Computed values

TiW2Mn (F-43m) | MACE-MPA-0 (machine-learned potential) | frequency of the lowest Γ-point optical mode (negative values denote imaginary frequencies): 168.6 cm-1
BaSrAu4 (P6/mmm) | DFT (PBEsol) | frequency of the lowest Γ-point optical mode (negative values denote imaginary frequencies): 29.83 cm-1
As2 Pd1 Y1 (P4/nmm, no. 129) | MACE-MPA-0 (machine-learned potential) | frequency of the lowest Γ-point optical mode (negative values denote imaginary frequencies): -96.68 cm-1
As1 C2 Hf4 In1 (P-6m2, no. 187) | DFT (PBEsol) | frequency of the lowest Γ-point optical mode (negative values denote imaginary frequencies): 62.30 cm-1
TaWMo3 (Cm) | PET-OMAD-S (machine-learned potential) | frequency of the lowest Γ-point optical mode (negative values denote imaginary frequencies): 121.3 cm-1
Nb4Ru (C2/m) | MACE-MPA-0 (machine-learned potential) | frequency of the lowest Γ-point optical mode (negative values denote imaginary frequencies): 132.0 cm-1
C1 In2 N1 V4 (P-3m1, no. 164) | MACE-MPA-0 (machine-learned potential) | frequency of the lowest Γ-point optical mode (negative values denote imaginary frequencies): 49.50 cm-1
Ga1 Ir2 Ta1 (I4/mmm, no. 139) | PET-MAD-S 1.6 (machine-learned potential) | frequency of the lowest Γ-point optical mode (negative values denote imaginary frequencies): 110.2 cm-1
Ag2 Ba1 (P6/mmm, no. 191) | PET-MAD-S 1.6 (machine-learned potential) | frequency of the lowest Γ-point optical mode (negative values denote imaginary frequencies): 75.50 cm-1
Bi5 La6 Sb1 (C2/m, no. 12) | DFT (PBEsol) | frequency of the lowest Γ-point optical mode (negative values denote imaginary frequencies): 53.21 cm-1
Ca1 P1 Pt1 (P63/mmc, no. 194) | DFT (PBEsol) | frequency of the lowest Γ-point optical mode (negative values denote imaginary frequencies): 58.35 cm-1
Br6 Cr1 Li1 Rb2 (P-3m1, no. 164) | PET-OMat-S+D3(BJ) (machine-learned potential) | frequency of the lowest Γ-point optical mode (negative values denote imaginary frequencies): 25.65 cm-1
Au2 Zn4 Zr3 (C2/m, no. 12) | DFT (PBEsol) | frequency of the lowest Γ-point optical mode (negative values denote imaginary frequencies): 74.92 cm-1
Ag1 Cu1 Sr1 (I-4m2, no. 119) | PET-MAD-S 1.6 (machine-learned potential) | frequency of the lowest Γ-point optical mode (negative values denote imaginary frequencies): 70.18 cm-1
Ga4 Mg2 Y1 (C2/c, no. 15) | DFT (PBEsol) | frequency of the lowest Γ-point optical mode (negative values denote imaginary frequencies): 41.70 cm-1
Cu2 Se1 Sn1 Te3 Zn1 (Cm, no. 8) | PET-OMAD-S (machine-learned potential) | frequency of the lowest Γ-point optical mode (negative values denote imaginary frequencies): 48.77 cm-1
In5 Ni1 Rh4 (P4/mmm, no. 123) | DFT (PBEsol) | frequency of the lowest Γ-point optical mode (negative values denote imaginary frequencies): 52.56 cm-1
ordered Cd0.8Hg0.2Se0.2Te0.8 (Imm2, no. 44) | DFT (PBEsol) | frequency of the lowest Γ-point optical mode (negative values denote imaginary frequencies): 22.08 cm-1
Ag1 Al5 Co2 Cu2 (Cm, no. 8) | EAM (force field) (remark: doubtful: it relaxed to a cell whose proportions differ from the given one's by over 8%) | frequency of the lowest Γ-point optical mode (negative values denote imaginary frequencies): -41.52 cm-1
Cu2 Pd3 (P4/mmm, no. 123) | DFT (PBEsol) | frequency of the lowest Γ-point optical mode (negative values denote imaginary frequencies): 53.87 cm-1
Ag1 Rh2 Sn4 (R-3m, no. 166) | DFT (PBEsol) | frequency of the lowest Γ-point optical mode (negative values denote imaginary frequencies): 63.94 cm-1
Ac1 Cs1 Te2 (R-3m, no. 166) | PET-OMat-S (machine-learned potential) | frequency of the lowest Γ-point optical mode (negative values denote imaginary frequencies): 43.44 cm-1
Ni3 Rh2 (R-3m, no. 166) | DFT (PBEsol) | frequency of the lowest Γ-point optical mode (negative values denote imaginary frequencies): 77.31 cm-1
Co6 Fe5 Si1 (Immm, no. 71) | DFT (r2SCAN) | frequency of the lowest Γ-point optical mode (negative values denote imaginary frequencies): 154.2 cm-1
Hf1 Mn1 Sb2 (P-3m1, no. 164) | DFT (PBEsol) | frequency of the lowest Γ-point optical mode (negative values denote imaginary frequencies): 137.2 cm-1
Hf3 Mo2 Pd1 (Cmmm, no. 65) | MACE-MPA-0 (machine-learned potential) | frequency of the lowest Γ-point optical mode (negative values denote imaginary frequencies): 69.67 cm-1
Al1 N4 Nb1 W2 (P3m1, no. 156) | PET-OMat-S (machine-learned potential) | frequency of the lowest Γ-point optical mode (negative values denote imaginary frequencies): 42.09 cm-1
Ni5 Pt2 (C2/m, no. 12) | MACE-MPA-0 (machine-learned potential) | frequency of the lowest Γ-point optical mode (negative values denote imaginary frequencies): 94.96 cm-1
Al1 Cu1 Mg2 (P63/mmc, no. 194) | PET-OMat-S (machine-learned potential) | frequency of the lowest Γ-point optical mode (negative values denote imaginary frequencies): 90.22 cm-1
Cr1 N5 Ti4 (I4/mmm, no. 139) | MACE-MPA-0 (machine-learned potential) (remark: not the ground state) | frequency of the lowest Γ-point optical mode (negative values denote imaginary frequencies): 113.9 cm-1
Co2 Ge1 P1 Sr1 (I4mm, no. 107) | PET-OMat-S (machine-learned potential) | frequency of the lowest Γ-point optical mode (negative values denote imaginary frequencies): 117.4 cm-1
Pd5 Sn1 (Cmme, no. 67) | PET-OMat-S (machine-learned potential) | frequency of the lowest Γ-point optical mode (negative values denote imaginary frequencies): 36.09 cm-1